ZnTe (No. 216); DFT-PBEsol; hole effective mass (harmonic mean over directions) 0.184 m0; arithmetic mean of the Voigt and Reuss shear moduli 24.15 GPa; VRH Young's modulus 62.75 GPa; C11 72.94 GPa; C12 41.61 GPa; vs measured: hole mass 0.6 m_e (zinc blende, single value), shear modulus 23.5 GPa, Young's modulus 61.1 GPa, C11 71.3 GPa (300 K), C12 40.78 GPa (cubic, single crystal, 298 K)
GaAlN2 (No. 156), lattice fixed to that of InAlN2; DFT-PBEsol; hole effective mass (harmonic mean over directions) 0.454 m0
InScN2 (No. 115); revPBE; hole effective mass (harmonic mean over directions) 1.186 m0; arithmetic mean of the Voigt and Reuss shear moduli 43.00 GPa; VRH Young's modulus 115.3 GPa; C11 203.3 GPa; C12 59.28 GPa
MgZn2O3 (No. 119), +4.5% [001] uniaxial strain, lateral dimensions fixed; GLLB-SC; hole effective mass (harmonic mean over directions) 0.844 m0
ZrHfO4 (I41/a), on the lattice of ZrGeO4; DFT-PBE (remark: doubtful); hole effective mass (harmonic mean over directions) 1.260 m0
fluorite CdF2, biaxial ε_∥ = +0.8%, (001) plane; DFT-r2SCAN (remark: doubtful); hole effective mass (harmonic mean over directions) 2.707 m0
ZrSiC2 (R3m); DFT-PBE; hole effective mass (harmonic mean over directions) 0.757 m0
CsBr (No. 225), lattice fixed to that of CsI; DFT-r2SCAN (remark: doubtful); hole effective mass (harmonic mean over directions) 2.034 m0
CaCN2 (No. 166), +1.6% (0001) biaxial strain, out-of-plane dimension fixed; DFT-r2SCAN; hole effective mass (harmonic mean over directions) 0.896 m0; E(ε) − E(0) 2.654 meV atom⁻¹; direction-averaged in-plane stress σ_ip (positive for tension) 2.137 GPa
cubic ZnS, +1.6% (001) biaxial strain, out-of-plane dimension fixed; DFT-PBEsol; hole effective mass (harmonic mean over directions) 0.348 m0; E(ε) − E(0) 3.714 meV atom⁻¹; vs measured: unstrained ZnS (zincblende, F-43m): hole mass 0.59 m_e (300 K)
rock-salt CaS (Fm-3m); DFT-r2SCAN; hole effective mass (harmonic mean over directions) 0.511 m0
alpha-quartz SiO2 (P3221); PW91 (remark: doubtful); hole effective mass (harmonic mean over directions) 3.155 m0
hexagonal La2O3; DFT-PBEsol (remark: doubtful); hole effective mass (harmonic mean over directions) 1.618 m0
Li2CuSb (No. 216), -1% uniaxial strain parallel to [111]; DFT-PBEsol; hole effective mass (harmonic mean over directions) 0.147 m0; E(ε) − E(0) 0.790 meV atom⁻¹; uniaxial stress (+ tensile, − compressive) -1.488 GPa
Mg2ZnO3 (I4/mmm), +0.75% biaxial strain in the (001) plane; DFT-PBEsol; hole effective mass (harmonic mean over directions) 0.850 m0; arithmetic mean of the Voigt and Reuss shear moduli 101.5 GPa; VRH Young's modulus 251.6 GPa; C11 297.7 GPa; C12 59.76 GPa
RbICl2 (No. 166); DFT-r2SCAN; hole effective mass (harmonic mean over directions) 1.352 m0
wurtzite ZnO (P63mc), at 4 GPa; DFT-PBE; hole effective mass (harmonic mean over directions) 0.425 m0; vs measured: ZnO (wurtzite, P63mc) at ambient pressure: hole mass 0.59 m_e
Na3LiO2 (No. 224); DFT-PBEsol (remark: doubtful); hole effective mass (harmonic mean over directions) 1.410 m0
brucite-type H2CdO2, biaxial ε_∥ = -2.4%, (0001) plane; PBE+D3(BJ) (remark: doubtful); hole effective mass (harmonic mean over directions) 1.148 m0
AlSb (F-43m), +1.8% shear strain between [001] and [110]; DFT-PBEsol; hole effective mass (harmonic mean over directions) 0.181 m0; arithmetic mean of the Voigt and Reuss shear moduli 29.18 GPa; VRH Young's modulus 74.11 GPa; E(ε) − E(0) 1.100 meV atom⁻¹; shear component of the stress tensor 0.669 GPa; vs measured: unstrained AlSb (zincblende, F-43m): hole mass 0.4 m_e (300 K), shear modulus 31.1 GPa (isotropic polycrystal average), Young's modulus 79.4 GPa (isotropic polycrystal average)
MgO (Fm-3m), +1.6% uniaxial strain along [001]; rev-vdW-DF2; hole effective mass (harmonic mean over directions) 0.851 m0; E(ε) − E(0) 1.735 meV atom⁻¹; uniaxial stress (+ tensile, − compressive) 3.588 GPa
MgAl2O4 spinel (No. 227), biaxial ε_∥ = -3%, (001) plane; DFT (LDA) (remark: doubtful); hole effective mass (harmonic mean over directions) 1.821 m0
zincblende BP, biaxial ε_∥ = -1.5%, (111) plane; DFT-r2SCAN; hole effective mass (harmonic mean over directions) 0.265 m0
Al3AsSb2 (No. 156), +3% uniaxial strain parallel to [0001]; WC (remark: doubtful: the gap is so narrow that the bands may be inverted); hole effective mass (harmonic mean over directions) 0.156 m0
Li2PdO2 (No. 71), -2.25% [010] uniaxial strain, lateral dimensions fixed; DFT-PBE (remark: doubtful); hole effective mass (harmonic mean over directions) 1.507 m0
w-BN (No. 186); PBE+D2; hole effective mass (harmonic mean over directions) 0.698 m0
MgHgS2 (P-4m2), -3% uniaxial strain along [001]; RPBE+SOC; hole effective mass (harmonic mean over directions) 0.409 m0
zincblende CdTe (No. 216), biaxial ε_∥ = +1.2%, (001) plane; PW91; hole effective mass (harmonic mean over directions) 0.138 m0; vs measured: unstrained CdTe (F-43m): hole mass 0.72 m_e
TlCl (No. 225); DFT-PBE; hole effective mass (harmonic mean over directions) 0.448 m0; vs measured: TlCl (phase not stated): hole mass 0.98 m_e (transverse, polaron mass, 100 ellipsoid, at 5 K or lower, cyclotron resonance)
wurtzite AlN (P63mc), -2.25% biaxial strain in the (0001) plane; PW91; hole effective mass (harmonic mean over directions) 0.877 m0
MgZnTe2 (No. 160); LAK; hole effective mass (harmonic mean over directions) 0.318 m0
B2PSb (No. 115), external pressure of 8 GPa; DFT (LDA); hole effective mass (harmonic mean over directions) 0.244 m0